Calculations on a hexagonal CuS(0001)/orthorhombic BaH$_2$(100) junction with r2SCAN+rVV10 (remark: this method failed a lab check: work of separation) yield a work of separation of 0.93 J/m².
With r2SCAN with spin–orbit coupling, we obtain for the titanium cobalt germanide TiCoGe in P$\bar{6}$2m a magnetic anisotropy constant of -0.060 MJ/m³ and a magnetic anisotropy energy of -0.023 meV per magnetic atom.
With r2SCAN+rVV10, we obtain for Al1 H4 K1 O14 P4 in P$\bar{1}$ (at 300 K) a frequency below which heat is carried (90%) of 260 cm-1.
Calculations on the La-Ni-Au compound La$_2$NiAu in P2$_1$/m with r2SCAN yield a quadrupole coupling size (Au) of 322 MHz and a highest NQR line (Au) of 167 MHz.
With r2SCAN, we obtain for the 193Ir Mössbauer spectrum of La2Rh3IrSi4 in P-4m2 a quadrupole splitting (Ir) of -1.14 mm/s, a field gradient Vzz (Ir) of -7.36 ×10²¹ V/m² and a field gradient's asymmetry (Ir) of 0.00.
Calculations on Sb2 Sn2 Te5 in P$\bar{3}$m1 with HSE06 with spin–orbit coupling yield a undoped conductivity over relaxation time (900 K) of 2.5 ×10¹⁸ per Ω m s.
With r2SCAN with spin–orbit coupling, we obtain for the calcium cobalt arsenide CaCo$_2$As$_2$ in I4/mmm an orbital moments (spins along a, Co) of 0.028 μB.
With r2SCAN, we obtain for the V-Cr-Mn compound VCr$_3$Mn$_4$ in Pmmm (remark: may be wrong, to judge by measurements) a spin wave stiffness of 6400 meV Å² and an exchange stiffness of 62 pJ/m.
With r2SCAN+rVV10 with HSE06 band edges, we obtain for rhombohedral RbHoSe$_2$(0001) covered by rhombohedral TlBiS$_2$(0001) (remark: 4f levels left out; this method missed its lab check) a conduction offset (film less substrate) of -1.46 eV.
Calculations on the Hf-Ni compound HfNi$_{15}$ in P4/mmm with r2SCAN with spin–orbit coupling yield a magnetic anisotropy constant of 0.16 MJ/m³, a magnetic anisotropy energy of 0.013 meV per magnetic atom, a magnetic anisotropy field of 0.67 T, a magnetic hardness parameter of 0.74 and a bound on the energy product of 75 kJ/m³.
With r2SCAN with spin–orbit coupling, we obtain for the Cr-Pt-Sn compound CrPt$_2$Sn$_4$ in R$\bar{3}$m an orbital moments (spins along c, Pt) of 0.007 μB, an orbital moments (spins along a, Cr) of -0.004 μB and an orbital moments (spins along a, Pt) of 0.003 μB.
With r2SCAN, we obtain for the titanium manganese silicide Ti$_2$Mn$_3$Si in P6$_3$/mmc an energy above hull of 21 meV/atom.
Calculations on the cobalt chromium nitride CoCrN$_2$ in R3m with r2SCAN with spin–orbit coupling yield an orbital moments (spins along c, Co) of 0.049 μB.
Calculations on tetragonal NaSr₂CeF₈ in I4̄m2 with HSE06 yield a calculated band gap of 4.77 eV.
With r2SCAN, we obtain for the Rh-Pt-Cu compound RhPtCu$_2$ in C2/m a field gradient Vzz (Pt) of 2.30 ×10²¹ V/m² and a field gradient's asymmetry (Pt) of 0.44.
Calculations on CsAuSiH6 in P1 with r2SCAN yield a quadrupole coupling size (Au) of 1326 MHz and a highest NQR line (Au) of 663 MHz.
Calculations on the Ti-Pd-In compound Ti$_2$Pd$_4$In$_3$ in C2/m with r2SCAN yield a nearest neighbours (Pd–In) of 2.62 Å and a nearest neighbours (Ti–Pd) of 2.64 Å.
With r2SCAN, we obtain for a neutral vacant Hf site (VHf) in hafnium titanium nitride HfTi$_5$N$_5$ in C2/m (Hf-rich) (remark: ends as Ti on Hf's site beside a vacancy of Ti) a formation energy of 2.43 eV.
Calculations on Au-197 Mossbauer data on Au2 Ca1 Si1 Te4 in I222 with r2SCAN+rVV10 yield a quadrupole splitting (Au) of -4.14 mm/s, a field gradient Vzz (Au) of -39.0 ×10²¹ V/m² and a field gradient's asymmetry (Au) of 0.06.
With r2SCAN, we obtain for the Cr-Ru compound CrRu$_3$ in P6$_3$/mmc a mean spins by Hirshfeld partitioning (Cr) of 2.35 μB.
Calculations on Bi4 Ge1 S1 Te6 in P$\bar{3}$m1 with r2SCAN with spin–orbit coupling (remark: The undoped crystal's own electrons and holes change the coefficient by 10 μV/K or more up to 10¹⁹ per cm³ at 300 K, up to 10²⁰ at 600 K and up to 10²⁰ at 900 K, and the second set's often at heavier doping and lower temperature too. Those values, of which some even have their sign reversed, hang on the gap, and on giving electrons and holes the same relaxation time. r2SCAN can close a real gap. HSE06 gives these bands a gap of 0.06 eV) yield a undoped conductivity over relaxation time (300 K) of 0.52 ×10¹⁸ per Ω m s, a undoped conductivity over relaxation time (600 K) of 1.8 ×10¹⁸ per Ω m s and a undoped conductivity over relaxation time (900 K) of 3.6 ×10¹⁸ per Ω m s.
With r2SCAN, we obtain for Gd3Os4Ge13 in Pm-3n a field gradient Vzz (Os) of 4.71 ×10²¹ V/m² and a field gradient's asymmetry (Os) of 0.00.
With r2SCAN, we obtain for Au-197 Mossbauer data on As1 Au1 Cu2 Se4 in I$\bar{4}$2m a quadrupole splitting (Au) of 0.86 mm/s, a field gradient Vzz (Au) of 8.12 ×10²¹ V/m² and a field gradient's asymmetry (Au) of 0.00.
Calculations on the rubidium mercury ruthenium bromide RbHgRuBr$_6$ in P312 with r2SCAN+rVV10 yield a field gradient's asymmetry (Rb) of 0.00, a field gradient Vzz (Hg) of 7.07 ×10²¹ V/m² and a field gradient's asymmetry (Hg) of 0.01.